compound	symmetry	functional	result
Cd4S3Te	Cmmm, No. 65	PBEsol	lowest Γ-point phonon frequency excluding acoustic modes (imaginary reported as negative) -60.38 1/cm
MgYSn2	I4/mmm	r2SCAN	lowest Γ-point phonon frequency excluding acoustic modes (imaginary reported as negative) 92.52 1/cm; ρ_ab (phonon-limited, 300 K) 21.40 μΩ-cm; phonon-limited resistivity along the c axis at room temperature 21.98 μΩ-cm; λ_ep 0.517; electron mean free path at room temperature 6.966 nm